Simulation summary

Formula, System, Theory, Remark, Core-level Al 2p binding-energy shift (relative to the mean line inside the amorphous Al2O3 without the defect) [eV]
Al2O3 (amorphous) on Ga2O3(-201) (β phase), Al atom (bonded to 4 O at 1.78 to 1.86 Å; 1.7 Å from the defect's centre; 3.0 Å into the amorphous Al2O3 from the interface) at an O vacancy (charge +2; 1.9 Å into the amorphous Al2O3 from the interface) in a stack, r²SCAN ΔSCF on HSE06 geometries, atoms' shifts narrowly missed their lab check; one small model of the interface; the glass has partly ordered; the frozen core made Al's shifts 12% off in test molecules, 1.11